Calculated properties

Q: What does HSE06 hybrid DFT give for Cd on In's site next to P on In's site in zinc-blende InP (F-43m) (in its lowest form at each charge)?
A: The transition level above valence band (+1/0) is 1.22 eV, the pressure coefficient of the transition level's height above the valence band (+1/0) is 25 meV/GPa and the pressure coefficient of the transition level's depth below the conduction band (+1/0) is 64 meV/GPa.